First-principles data

Compound  Space group  Functional  Bulk modulus [GPa]
CoAuAgSn2  P3m1  DFT-PBEsol  109